Computed values

Crystal  Space group  Method  Shear modulus [GPa]  Young's modulus [GPa]  experimental value
TlCu₃S₂  C2/m  r2SCAN meta-GGA  17  47  -
Zn₃Ga₉O₁₆  P-4m2  r2SCAN meta-GGA  81  213  -
BaPd  Cmcm  r2SCAN meta-GGA  15  38  -
Sr₆Sn₂NH  Fm-3m  r2SCAN meta-GGA  32  74  -
Na₄Pd₂O  C2/c  DFT (PBEsol)  23  61  -
V₃BN  Pnma  r2SCAN meta-GGA  176  437  -
CaB₂C₁₄  Imm2  r2SCAN meta-GGA  86  202  -
cerium(IV) molybdate  P-3m1  r²SCAN+rVV10  22  57  -
TiVO₄  Cmmm  DFT (PBEsol)  110  284  -
Al₂SiO₅  Cmc2₁  r2SCAN meta-GGA  41  107  Al2SiO5 (sillimanite, Pnma): shear modulus 91.5 GPa (single crystal, 298 K, isotropic aggregate value), Young's modulus 235.9 GPa
Ba3PbTe4  Pmmm  r²SCAN+rVV10  19  48  -
BeGeB₂P₄  I-4  r2SCAN meta-GGA  107  250  -
HoScMg  Pnma  DFT (PBEsol)  23  58  -
MgW₂O₆  P4₂/mnm  r2SCAN meta-GGA  114  289  -
PbZrSi₂Se₆  P312  r²SCAN+rVV10  13  35  -
Ba₂Mg₂TiP₄  P4₂/mcm  r²SCAN+rVV10  20  53  -